DFT results

harmonic phonons in HSE06 (with PBEsol+U's Born charges) gives Sc2V3O8 in C2/m a highest Γ-point phonon frequency without LO-TO splitting (HSE06) of 728 cm-1, a largest imaginary phonon frequency (HSE06, given as negative, 0 if none) of -419 cm-1, a lowest ω_opt(Γ) from HSE06 (< 0 if imaginary) of -419 cm-1, a HSE06 frequency of the lowest cell-doubling zone-boundary mode (imaginary modes shown as negative) of -404 cm-1 and an upper limit of the phonon spectrum calculated with HSE06 of 777 cm-1.